Compound  Symmetry  System  Theory  Remark  Result
α-cristobalite SiO₂ (101) with silanol number αOH = 4.9 nm⁻² (single silanols)  -  C atom (in C11H24N3Zr; bonded to 3 H and N; one of 6 alike) of reacted ZrCp(NMe2)3 (turned into C11H24N3Zr (with H from the slab, on O)), adsorbed at a surface density of 0.61 × 10¹⁴ per cm²  r2SCAN ΔSCF on r2SCAN+rVV10 geometries  not checked against measurements; other products may be lower  C 1s core-level shift relative to C bonded to 3 H and N in gas-phase ZrCp(NMe2)3 0.29 eV; initial-state part of the C 1s shift (relative to C bonded to 3 H and N in gaseous ZrCp(NMe2)3) 0.90 eV
TiN(100) surface without adsorbates  -  reaction WF5* → WF4* + F* (further dissociation; following WF6 → WF5* + F*; the grafted W is bonded to one N of the surface), 1.16 nm² surface cell  rev-vdW-DF2//r2SCAN+rVV10  not checked against measurements; its electronic state is in doubt  reaction energy (negative = exothermic) 0.46 eV; ΔEr (product at best site found) 0.37 eV
O2 adsorbed on Ru(0001) precovered with 4.9 C2H5 per nm²  -  1.02 nm² cell  rev-vdW-DF2  this method missed its lab check on clean surfaces; an adsorbed state may be short-lived; the layer has a lower arrangement that the search missed; the search may have missed a lower arrangement of the layer  adsorption energy E_ads (negative = bound) -1.18 eV
m-zirconia  -  aluminum-on-zirconium substitution neighboring a hafnium-on-zirconium substitution (AlZr–HfZr), charge 0, spin 1/2, about C1 symmetry, nucleus: Zr with 7 O at 2.03 to 2.33 Å, 2.33 Å from the atom with the most spin  r2SCAN on HSE06 geometries  a lower, rearranged state exists; the isotropic part lacks core polarization; in a test radical the isotropic part was over 25% off the all-electron value  ⁹¹Zr anisotropic hyperfine coupling constant b (A∥ = a + 2b) 0.66 MHz
hydroxylated monoclinic HfO2(001), with 7.6 bridging OH per nm²  -  O atom (in MoO2; bonded to Mo, and to Hf of the surface) of the adsorbed product of the step O-H* + O-MoO2Cl* → (O)2MoO2* + HCl (earlier: MoO2Cl2 binds at O-H and loses Cl as HCl), coverage 0.95 per nm²  r2SCAN ΔSCF on r2SCAN+rVV10 geometries  not checked against measurements; the product may have lower forms  ΔBE(O 1s) vs. O bonded to Mo in MoO₂Cl₂(g) -2.78 eV; O 1s binding-energy shift excluding final-state relaxation, relative to O bound to Mo in gaseous MoO₂Cl₂ -1.41 eV; electronic relaxation part of the oxygen 1s XPS shift, referenced to O attached to Mo in MoO₂Cl₂ vapour -1.37 eV
otherwise H-passivated Si(001)-2×1 surface with rebonded SB steps  -  reaction In(CH3)3(g) → In(CH3)2* + CH3* (dissociative adsorption) at two neighbouring rebonded atoms at a step's foot (bare Si and bare Si), 4.73 nm² surface cell  RPBE//r2SCAN+rVV10  not checked against measurements  adsorption energy before reaction (negative if bound) 0.11 eV; energy of reaction, from isolated reactants to product -2.46 eV
amorphous indium gallium zinc oxide with an atomic ratio of In:Ga:Zn = 3:1:1  -  In atom (bonded to 6 O; 3.33 Å from the defect) at an O vacancy with one H 2.9 Å away (charge -1; as H on metal; the missing O was bonded to 2 In, 1 Ga and 1 Zn; the metals nearest to the vacant site are Ga at 1.4 Å, In at 2.0 Å, In at 2.2 Å, Zn at 2.4 Å and Ga at 3.2 Å)  DFT-r2SCAN  such values missed their lab check, which had only other elements; a learned potential made the glass; the structure isn't a minimum in HSE06; it may ionize in a larger cell; metals trap two of the electrons, and in HSE06 such forms are almost never as stable as charge +1  ¹¹⁵In quadrupolar coupling constant C_Q -152 MHz; quadrupole asymmetry parameter η 0.68
amorphous Al₂O₃ with 7.2 F atoms/nm²  -  C atom (bonded to H, 2 C and Pt; one of 3 alike) of intact adsorbed Pt(MeCp)Me3, adsorbed at a surface density of 0.90 × 10¹⁴ per cm²  PBEsol ΔSCF on r2SCAN+rVV10 geometries  its lab check passed, but had no case like this; one small patch, and a learned potential made the glass; the surface is metastable, as it has a lower form  C 1s binding energy (referenced to the vacuum level of the adsorbate-free surface, calibrated to one measured line) 290.86 eV
Be on W's site in amorphous W50Si20N30  -  mean over sites  PBEsol on r2SCAN geometries  not checked against measurements; a learned potential made the glass; some hops differ from the host atom's; only 1 site gave a value; sites were chosen for an easy hop of the host's atom  E_bind to an adjacent W vacancy (> 0 for attraction) 0.03 eV; difference in vacancy-mediated diffusion activation energy from W self-diffusion, taken as barrier difference less vacancy binding energy -1.66 eV
MgZnO₂:Sb (space group Pmc2₁) with Sb substituting 6.25% of Mg, [Sb_Mg] = 1.3×10²¹ cm⁻³  -  ordered-alloy crystal, periodically repeated neutral dopant, fixed undoped r2SCAN cell, mirror-only (m) site, no spin–orbit coupling  HSE06 on r2SCAN geometries  not checked against measurements; another form is close in energy, and other methods may prefer it; the Fermi level is uncertain  EF − EC 0.731 eV
zirconium disilicide  Cmcm, orthorhombic  zinc-on-silicon substitution (ZnSi), lowest-energy inequivalent site, rich limits bounded by the elemental phases or spontaneous vacancy formation, competing compounds not considered  optB86b-vdW on r2SCAN geometries  not checked against measurements  solution energy of Zn under Zr-rich conditions, relative to bulk Zn -0.85 eV; solution energy of Zn under Si-rich conditions, relative to bulk Zn 0.16 eV
HZO  Pc, monoclinic  tantalum-on-hafnium substitution neighboring hydrogen in an interstitial position (Ta(Hf)–Hᵢ), polar orthorhombic phase, Hf and Zr in alternate (001) planes, charge -1, spin 1/2, about C1 symmetry, nucleus: Hf with 7 O at 2.09 to 2.33 Å and 1 H at 2.44 Å, 3.43 Å from the atom with the most spin  DD-PBE0 on HSE06 geometries  hardly checked against measurements for such a metal; the isotropic part lacks core polarization  ¹⁷⁷Hf isotropic hyperfine parameter a_iso -0.42 MHz; ¹⁷⁷Hf dipolar HFC A_dip (A∥ = A_iso + 2A_dip) 1.76 MHz
rutile (titanium dioxide)  -  nickel-on-titanium substitution (NiTi), total spin moment of 1 μB in the +1 charge state and 0 μB in the 0 charge state  DFT-HSE06  one charge is never the lowest (negative U); the spin is unsure; the same atoms are lower as another defect; depends on the cell's size  generalized coordinate change ΔQ, charge states +1/0 3.20 amu^½ Å; maximum atomic displacement between charge states +1 and 0 0.30 Å
free-standing monolayer 1T-PtSe₂ with one Pt vacancy and one adsorbed Ca atom  -  -  rev-vdW-DF2 on r2SCAN+rVV10 geometries  the same calculation in r2SCAN+rVV10 missed its lab check; the atom pulls one of the sheet's from its place  transition-state energy for penetration relative to the free atom -3.14 eV; energy change from an adatom on the pristine sheet to the transition state for crossing the sheet -0.71 eV
ligand-exchange pathway from AlH(CH₃)₂ + SiCl(CH₃)₃ to AlH(CH₃)Cl + Si(CH₃)₄ in the gas phase  -  -  r2SCAN-D4//ωB97X-D3(BJ)  not checked against measurements  298 K reaction enthalpy -56.4 kJ/mol
amorphous indium gallium zinc oxide with an atomic ratio of In:Ga:Zn = 2:1:3  -  O atom (bonded to 1 In and 2 Ga; to 2 In and 2 Ga without the defect; 2.50 Å from the defect) at an O vacancy holding one H (charge -1; as H on metal; the missing O was bonded to 1 In and 3 Zn; nearest metals In at 1.6 Å, Zn at 2.0 Å, Zn at 2.0 Å, Zn at 2.2 Å and Zn at 3.1 Å)  LAK on r2SCAN geometries  such values missed their lab check; a learned potential made the glass; it may ionize in a larger cell; metals trap two of the electrons, and in HSE06 such forms are almost never as stable as charge +1; the sign means little, as η is near 1  ¹⁷O quadrupole coupling C_Q (eQV_zz/h) -4.05 MHz
initially clean Cu(111) surface with O at a coverage of 1.5 × 10¹⁴ cm⁻²  -  recoil ejection of CuO from the surface, CuO kicked as a unit along the outward surface normal, shared ligands included, bound by 9 Cu-Cu and 2 O-Cu bonds, Cu 1.09 Å below the topmost atom, 0.66 nm² supercell, T = 0 K, one 7.744 eV recoil trajectory  r2SCAN molecular dynamics  -  kinetic energy of CuO along the surface normal at t = 129.76 fs 0.84 eV; kinetic energy of CuO along the surface normal at t = 176.45 fs 0.25 eV
F-terminated bixbyite Y₂O₃(111) (fluorinated, 3.1 bridging F nm⁻²) with an additional 4.1 HF nm⁻² adsorbed  -  reaction HF(g) → HF(surface, split or whole), 1.94 nm² surface cell  rev-vdW-DF2//r2SCAN+rVV10  not checked against measurements; a rebuilt layer, which a real surface needn't reach  mean reaction energy between zero coverage and this coverage -2.09 eV; average reaction energy from 3.1 per nm² to this coverage -1.85 eV
4H-SiC  P63mc  Nb on Si's site, 4H polytype, charge -1, spin 1, on the quasi-cubic site of Si, about C3v symmetry, nucleus: Nb with 5 C at 2.08 to 2.78 Å, part of the defect and with the most spin  r2SCAN on HSE06 geometries  not checked against measurements  ⁹³Nb quadrupole coupling constant e²Qq/h -26.5 MHz
O vacancy with added H and NH2 near the interface of SiO2 on Si(001) (model 2)  -  Si side of interface 1, d = 0.8 Å  DFT-HSE06  one site in one model  net spin magnetic moment in charge state +2 0.00 μ_B
gallium phosphide  F4̄3m, cubic  O replacing P at the coherent twin interface with (111) twin plane, polar rotation twin boundary, defect charge +1, with respect to the same defect in the bulk on the lower-energy side  r2SCAN (VASP)  not checked against measurements; uncertain by about 0.005 eV from the potential step across the fault  site energy at 1.2 Å from the fault center toward the cation face (hexagonal stacking) -0.033 eV; site energy E_site in cubic (ABC) stacking at a distance of 2.0 Å from the central plane of the fault in the anion-face direction 0.023 eV; site energy ΔE in a cubic stacking environment, 4.3 Å from the centre of the planar defect towards the cation-terminated face 0.013 eV; site energy E_site in cubic (ABC) stacking at a distance of 5.1 Å from the central plane of the fault in the anion-face direction 0.001 eV; site energy ΔE in a cubic stacking environment, 7.5 Å from the centre of the planar defect towards the cation-terminated face 0.004 eV
N at the Mo(001)/TiN(001) coincidence interface  -  one impurity atom per 0.79 nm², near-coincidence match of 8:9 surface cells, in-plane rotation 45°, misfit accommodated by straining TiN -0.7% and -0.7%  DFT-r2SCAN  not checked against measurements; an idealized interface, with no sites tried inside the TiN  bulk-to-free-surface segregation energy of an interstitial solute, bulk Mo to TiN fracture surface (negative ⇒ segregation favoured) 0.28 eV
tungsten  Im3̄m, cubic  random substitution of tungsten by iridium, concentration of 3.0 per 100 host sites  r2SCAN on PBEsol geometries  -  approximate W share of the projected DOS at the Fermi level 92 %; approximate Ir share of the projected DOS at the Fermi level 8 %
β-Si3N4  P63/m  C on Si's site, net spin 1 μB at charge -3 and 0 μB at charge -4  DFT-r2SCAN  one charge is never the lowest (negative U); it has rearranged away from the named sites; the same atoms are lower as another defect; an unsure charge correction; such values missed their lab check  ΔE_rel at q = -3, initial geometry q = -4 2.08 eV; Huang–Rhys factor in charge state -3, starting from the geometry of charge state -4 47; effective phonon energy ħΩ in charge state -3, along the -3/-4 configuration coordinate 42 meV; ΔE_rel at q = -4, initial geometry q = -3 1.69 eV; Huang–Rhys factor in charge state -4, starting from the geometry of charge state -3 30; effective phonon energy ħΩ in charge state -4, along the -3/-4 configuration coordinate 53 meV